Computed values

We ran r²SCAN on Sc4Rh2In5 (P2/m) and found that its density of states at the Fermi energy is 0.51 per eV per atom.